First-principles data

FeRh4Si2 (space group R-3m)
functional: r²SCAN
E_form of the lowest-energy stoichiometric antisite pair: 1.20 eV